According to r2SCAN meta-GGA, BaPbS3 in No. 62 has a ΔEf of -1.11 eV atom⁻¹.
At the HSE06 hybrid DFT level, MgAl2SiN4 in I-42m shows a ΔEf of -1.34 eV atom⁻¹.